Computed values

Q: What does r2SCAN+rVV10 give for Mg2Sr3Li4Sb2S4(01-13) (P-3m1, #164)?
A: The surface formation energy is 0.44 J/m^2.

Q: What does r2SCAN+rVV10 give for Cu3AsS4(111) (P-43m, #215)?
A: The surface formation energy is 0.01 J/m^2.

Task: estimate the r2SCAN result for PtGe2O6(100) (P21/c, #14).
Answer: surface formation energy 1.75 J/m^2

Task: estimate the r2SCAN result for Hf4CN(10-11) (R-3m, #166).
Answer: surface formation energy 2.37 J/m^2

Q: What does r2SCAN give for Cr5B3(111) (I4/mcm, #140) (NSP calculation)?
A: The surface formation energy is 3.84 J/m^2.

Q: What does r2SCAN give for Pt8Ge(11-20) (P-31m, #162)?
A: The surface formation energy is 1.49 J/m^2.

Q: What does r2SCAN give for Ga2Th2NaGe2N2(0001) (P-3m1, #164)?
A: The surface formation energy is 0.26 J/m^2.

Q: What does r2SCAN give for the (331) facet of dicalcium diarsenate (Ca2As2O7) (Fd-3m, #227)?
A: The surface formation energy is 1.12 J/m^2.

Task: estimate the r2SCAN result for Zr24K11N36(0001) (P-31m, #162).
Answer: surface formation energy 1.72 J/m^2

Q: What does r2SCAN give for rhombohedral Sn2K2O3(01-15)?
A: The surface formation energy is 0.47 J/m^2.

Task: estimate the r2SCAN result for PdNi3B2(110) (Fmm2, #42) (NSP calculation).
Answer: surface formation energy 1.98 J/m^2

Q: What does r2SCAN give for Sn3NiY(001) (I4/mmm, #139) (NSP calculation)?
A: The surface formation energy is 1.02 J/m^2.

Q: What does r2SCAN+rVV10 give for the (0001) surface of LiGe10MoTe8Se4 (P3m1) (remark: may be polar)?
A: The surface formation energy is 0.34 J/m^2.

Q: What does r2SCAN give for Ga8As7P(110) (F-43m, #216)?
A: The surface formation energy is 0.74 J/m^2.

Task: estimate the r2SCAN+rVV10 result for Bi3PbIn4(211) (I4/mcm, #140).
Answer: surface formation energy 0.50 J/m^2

Q: What does r2SCAN give for Ir3Tb2Si(10-12) (P63/mmc, #194)?
A: The surface formation energy is 1.61 J/m^2.